NbMn2 [I4/mmm]; r²SCAN+rVV10; modulus of elasticity in shear 62 GPa; modulus of elasticity 156 GPa
Co3Zn4 [R-3m]; r2SCAN meta-GGA; modulus of elasticity in shear 46 GPa; modulus of elasticity 125 GPa
SnSbTe [R-3m]; r²SCAN+rVV10; modulus of elasticity in shear 10 GPa; modulus of elasticity 25 GPa
TiGe2O6 [P4_2/mnm]; r²SCAN+U; modulus of elasticity in shear 138 GPa; modulus of elasticity 348 GPa
Ti2CrAl5 [P4/mmm]; r2SCAN meta-GGA; modulus of elasticity in shear 83 GPa; modulus of elasticity 199 GPa
CsInZr6F26 [P3m1]; r²SCAN+rVV10; modulus of elasticity in shear 22 GPa; modulus of elasticity 56.7 GPa
SrFe2Si2 [I4/mmm]; DFT (PBEsol); modulus of elasticity in shear 67 GPa; modulus of elasticity 157 GPa
LiMn3N [Pm-3m]; r2SCAN meta-GGA; modulus of elasticity in shear 63 GPa; modulus of elasticity 155 GPa
LaCoSi2 [R-3m]; r2SCAN meta-GGA; modulus of elasticity in shear 63 GPa; modulus of elasticity 161 GPa
CsInO2 [R-3m]; r2SCAN meta-GGA; modulus of elasticity in shear 46 GPa; modulus of elasticity 118 GPa
CrWO4 [I4_1md]; r²SCAN+U; modulus of elasticity in shear 119 GPa; modulus of elasticity 306 GPa
Co3Ni [I4/mmm]; r2SCAN meta-GGA; modulus of elasticity in shear 101 GPa; modulus of elasticity 263 GPa
CaMnN2 [P2_1/c]; DFT (PBEsol); modulus of elasticity in shear 30 GPa; modulus of elasticity 83 GPa
Co6C9H14Se6 [Cm]; r2SCAN meta-GGA; modulus of elasticity in shear 9 GPa; modulus of elasticity 23 GPa
PbMgCd4O2(OH)6F4 [Pm]; r²SCAN+rVV10; modulus of elasticity in shear 33 GPa; modulus of elasticity 88 GPa
Y2ScZrO5N [R3m]; r2SCAN meta-GGA; modulus of elasticity in shear 65 GPa; modulus of elasticity 173 GPa
YFe2Ge2 [I4/mmm]; r2SCAN meta-GGA; modulus of elasticity in shear 58 GPa; modulus of elasticity 148 GPa
V6Fe12Ga5Ge [Cmmm]; r2SCAN meta-GGA; modulus of elasticity in shear 92 GPa; modulus of elasticity 231 GPa
La2ScAlO6 [P2_1/c]; r2SCAN meta-GGA; modulus of elasticity in shear 97 GPa; modulus of elasticity 246 GPa
Sr3Ti4Si16N28 [P-43m]; r2SCAN meta-GGA; modulus of elasticity in shear 121 GPa; modulus of elasticity 305 GPa
Nb5MoSb2 [P-4m2]; r2SCAN meta-GGA; modulus of elasticity in shear 98 GPa; modulus of elasticity 251 GPa
NaTiVN3 [Pc]; r2SCAN meta-GGA; modulus of elasticity in shear 99 GPa; modulus of elasticity 240 GPa
FeNi2 [Cmcm]; r2SCAN meta-GGA; modulus of elasticity in shear 79 GPa; modulus of elasticity 209 GPa
HgGaAsTe [P3m1]; r2SCAN meta-GGA; modulus of elasticity in shear 23 GPa; modulus of elasticity 60 GPa
Ag2MnSnTe4 [I-42m]; r²SCAN+rVV10; modulus of elasticity in shear 12 GPa; modulus of elasticity 33 GPa
FeSiAsTe [P1]; r2SCAN meta-GGA; modulus of elasticity in shear 14 GPa; modulus of elasticity 35 GPa
MgBeSi2N4 [I-4]; r²SCAN+rVV10; modulus of elasticity in shear 134 GPa; modulus of elasticity 332 GPa
Li2Pd5Te [I4/mmm]; r2SCAN meta-GGA; modulus of elasticity in shear 48 GPa; modulus of elasticity 126 GPa
Mn7Co11C2 [P42/m]; r2SCAN meta-GGA; modulus of elasticity in shear 92.7 GPa; modulus of elasticity 240 GPa
MgSc2ZrO6 [Ibca]; r2SCAN meta-GGA; modulus of elasticity in shear 85 GPa; modulus of elasticity 218 GPa
B2 TiFe; r2SCAN meta-GGA; modulus of elasticity in shear 117 GPa; modulus of elasticity 295 GPa
Fe2Pd3CuAl6 [P-3m1]; r2SCAN meta-GGA; modulus of elasticity in shear 66 GPa; modulus of elasticity 173 GPa